| formula | space group | system | method | remark | result |
|---|---|---|---|---|---|
| MgZnMo₂N₄ | P3̄m1, #164 | -3.6% [0001] uniaxial strain, lateral dimensions fixed | r2SCAN | - | hole mass (harmonic mean over directions) 0.620 m_e; energy relative to the unstrained cell 26.67 meV/atom; uniaxial stress, positive in tension -24.66 GPa |
| Co₃CuNi₄ | P4/mmm, #123 | - | PBEsol+SOC | - | density of states within about 0.2 eV of the Fermi level 0.997 states/eV per atom; largest spin moment on one atom 1.663 μB; largest orbital moment on one atom, in size 0.079 μB |
| PtGeO | Pca2₁, #29 | - | HSE06 | - | theoretical smallest direct gap 2.083 eV |
| Pb4P5N3 | R3 | - | PBEsol | - | volume 20.6 Å³ per atom |
| Sb₃AlN₂As₂ | P3m1, #156 | - | B3LYP | - | theoretical smallest direct gap 1.015 eV |
| trirutile-type lithium hexafluorotitanate | - | biaxially strained by +0.8% in the (100) plane | GW (G₀W₀@r2SCAN) | - | theoretical band gap 8.77 eV |
| Cr₂TaNbC₄ | Imma, #74 | Imma configuration, 62% heteroatomic pairs | HISS | not the ground state | net moment 0.67 μB per atom |
| ZrNH | F-43m | - | OFR2 | - | volume 10.4 Å³ per atom |